* Li2TaNbO6 (space group P4/mmm): GGA-PBE formation energy from the elements -2.52 eV/atom
* SnPbSi2Ge4 (space group I-4): GGA-PBEsol atomic volume 25.3 Å³/atom
* Al5P3N2 (space group R3m): MACE-MPA-0 (machine-learned potential) compression modulus 105 GPa
* Nd2AlGaO6 (space group R-3), +1.5% biaxial strain in the (0001) plane: revTPSS magnetic moment 0.60 Bohr magnetons per atom
* InAl2Sb3 (space group P1): r2SCAN+D3(BJ)-ATM (remark: doubtful) m_e* 0.19 mₑ
* HfZr3O8 (space group Pmmm): GGA-PBEsol formation energy from the elements -3.48 eV/atom
* Si3CGe2 (space group Imm2), -2% uniaxial strain along [010]: GFN1-xTB (tight binding) D(E) averaged from about 0.2 eV below to about 0.2 eV above E_F 0.054 states/eV per atom, E_strain 3.584 meV/atom, uniaxial stress σ (positive in tension) -3.166 GPa
* Hf2Nb2CrN5 (space group I4/mmm), +1.2% biaxial strain in the (001) plane: GGA-PBEsol strain perpendicular to the (001) plane -0.648 %